tetragonal SrLaInO<sub>4</sub> [No. 107] | RPBE | calculated bandgap energy: 2.87 eV
2H delafossite CuInO<sub>2</sub> | GW (G0W0 from PBEsol) | calculated bandgap energy: 1.48 eV
monoclinic PtPdS<sub>4</sub> [No. 10] | LDA | calculated bandgap energy: 0.00 eV
rhombohedral NaLiTaNbO<sub>6</sub> [No. 146], ε<sub>biax</sub> = -0.75% in the (0001) plane | HSE06@PBE | calculated bandgap energy: 5.08 eV
hexagonal La<sub>2</sub>LuScO<sub>6</sub> [No. 187], in the Y<sub>2</sub>LuScO<sub>6</sub> lattice | HSE06 | calculated bandgap energy: 4.88 eV
tetragonal ZnBiAlS<sub>4</sub> [No. 82] | HSE06@PBE | calculated bandgap energy: 1.64 eV
tetragonal SrAl<sub>2</sub>HfO<sub>6</sub> [No. 123] | optB88-vdW | calculated bandgap energy: 2.09 eV
GeSiO4 [I-4] | GW (G0W0 from PBE) | calculated bandgap energy: 7.89 eV
hexagonal ordered Sn<sub>0.5</sub>Si<sub>0.5</sub>C [No. 186] | PBE | calculated bandgap energy: 1.13 eV
tetragonal Zr<sub>3</sub>GeO<sub>8</sub> [No. 121] | PBE | calculated bandgap energy: 4.03 eV
ZrSi5N8 [I-4] | PBEsol | calculated bandgap energy: 3.26 eV
cubic BaCaHf<sub>2</sub>O<sub>6</sub> [No. 225] | HSE06@PBE | calculated bandgap energy: 5.43 eV